Computed values

zinc-blende AlP (F-43m) by PBE0 -> theoretical lowest direct bandgap 4.688 eV [experiment: smallest direct gap 3.62 eV]
barium zirconium molybdenum oxide Ba2ZrMoO6 (Fm-3m) by GGA-PBEsol (remark: doubtful) -> largest single-site spin moment (m_max) 0.409 Bohr magnetons
ordered Ga0.75Al0.25P0.5As0.5 (Amm2), -2.4% uniaxial strain along [010] by GGA-PBE -> maximum first-shell bond length around aluminum 2.442 Å, average transverse strain 0.534 %
indium gallium phosphide InGa2P3 (I-4m2) by GGA-PBEsol -> average volume per atom 22 Å³/atom
ordered CdHf0.5Zr0.5O3 (R3) by GGA-PBE -> average volume per atom 14 Å³/atom
Pt3Bi2Se2 (I213), -2% uniaxial strain along [110] by SevenNet-0 (machine-learned potential) -> strain-induced change in total energy -2.560 meV/atom, axial stress under uniaxial loading (tensile positive) -0.307 GPa
Rb12IClBr10 (C2/m) by r²SCAN -> shortest I–X distance (X in the first shell) 3.655 Å, maximum first-shell bond length around iodine 4.176 Å
C3Si2 (R3m) by GGA-PBEsol -> average volume per atom 10 Å³/atom